Computed values

Formula & Space group & Theory & Result \\
\hline
CaMgAg$_2$Bi$_2$ & P2$_1$/m & r2SCAN+rVV10 & formation energy -0.36 eV/atom \\
Nb3As & P42/n & r2SCAN & bulk modulus 192 GPa \\